Calculated properties

crystal	system	functional	remark	max. bond angle F-Ru-F [degrees]
gaseous RuMeF3	name: trifluoro(methyl)ruthenium	ωB97X-D3(BJ)	a ground state's spin is unsure	161